According to r2SCAN+rVV10, VSbP (Pmma) (remark: the magnetic order is undecided) has a magnetization M of 0.0 Bohr magnetons per atom.
According to r2SCAN+rVV10, Zn3O2Se (P-62m) has a magnetization M of 0.0 Bohr magnetons per atom.
According to r2SCAN+rVV10, Sc2Mn2Se5 (I4/mmm) (remark: the magnetic order is undecided) has a magnetization M of 0.1 Bohr magnetons per atom.
At the r2SCAN level, FeWSi2 (P4/nmm) shows a magnetization M of 0.0 Bohr magnetons per atom.
At the HSE06 level, Cu7LaO12 (Im-3) shows a magnetization M of 0.0 Bohr magnetons per atom.
At the r2SCAN level, scheelite-type scandium vanadate shows a magnetization M of 0.0 Bohr magnetons per atom.
At the r2SCAN level, Sn2HgFe (P-3m1) shows a magnetization M of 0.0 Bohr magnetons per atom.
At the r2SCAN level, Pt2TiGe (Pmmn) shows a magnetization M of 0.0 Bohr magnetons per atom.
At the r2SCAN level, ZrCuBa2N3 (Cmce) shows a magnetization M of 0.0 Bohr magnetons per atom.
At the r2SCAN level, NaCo2S4 (P2/m) shows a magnetization M of 0.0 Bohr magnetons per atom.
At the r2SCAN level, AlFe2Ge (Fm-3m) shows a magnetization M of 0.0 Bohr magnetons per atom.
According to r2SCAN, Sn5ZnSr (I4/mmm) has a magnetization M of 0.0 Bohr magnetons per atom.
At the r2SCAN+U+rVV10 level, Rh2Ga4FeCu5O13 (P-6m2) (remark: the magnetic order is undecided) shows a magnetization M of 0.0 Bohr magnetons per atom.
At the PBEsol level, Sn3TiSb5 (P-43n) shows a magnetization M of 0.0 Bohr magnetons per atom.
According to r2SCAN, ScSi (Pmmn) has a magnetization M of 0.0 Bohr magnetons per atom.
At the r2SCAN level, Ge3N4 (germanium nitride) (Cm) shows a magnetization M of 0.0 Bohr magnetons per atom.